| Compound | Symmetry | Case | Theory | Remark | Result |
|---|---|---|---|---|---|
| MnAlSi | #107 | point defect V(Mn), at the defect's most favorable μ limit | r²SCAN with HSE06 band edges | further charges may be stable | formation energy (charge -1, Fermi level at VBM) 2.78 eV |
| KSnO(PO4) | #33 | point defect Cl(O), 4a site (0.24, 0.54, 0.68), most favorable growth conditions for the defect | r²SCAN with HSE06 band edges | - | formation energy (charge +1, Fermi level at VBM) -1.73 eV; formation energy (charge -1, Fermi level at VBM) 6.48 eV |
| Mg2HgZnS4 | I-42m | Li on Zn's site, in the growth that favours it most | r²SCAN with HSE06 band edges | - | formation energy (charge +1, Fermi level at VBM) 0.27 eV; formation energy (charge -1, Fermi level at VBM) 1.79 eV |
| AlWO4 | C2/m | interstitial H, in the growth that favours it most | r²SCAN with HSE06 band edges | further charges may be stable | formation energy (charge +1, Fermi level at VBM) -0.60 eV; formation energy (charge 0, Fermi level at VBM) 0.99 eV |
| YBiSe3 | #11 | point defect H(i), at the defect's most favorable μ limit | r²SCAN+rVV10 with HSE06 band edges | - | formation energy (charge +1, Fermi level at VBM) 0.49 eV; formation energy (charge -1, Fermi level at VBM) 2.99 eV |
| indium(III) bromide | #148 | point defect Zr(In), at the defect's most favorable μ limit | r²SCAN+rVV10 with HSE06 band edges | - | formation energy (charge +1, Fermi level at VBM) -2.29 eV; formation energy (charge 0, Fermi level at VBM) 0.67 eV; formation energy (charge -1, Fermi level at VBM) 4.17 eV; formation energy (charge -2, Fermi level at VBM) 8.13 eV; formation energy (charge -3, Fermi level at VBM) 12.19 eV |
| Al4SnSe7 | #7 | point defect Se(Al), 2a site (0, 0.06, 0), most favorable growth conditions for the defect | r²SCAN+rVV10 with HSE06 band edges | - | formation energy (charge -3, Fermi level at VBM) 7.71 eV |
| Zn2Ti3O8 | P4332 | Zn on Ti's site, in the growth that favours it most | r²SCAN with HSE06 band edges | further charges may be stable | formation energy (charge -1, Fermi level at VBM) 4.63 eV; formation energy (charge -2, Fermi level at VBM) 6.26 eV |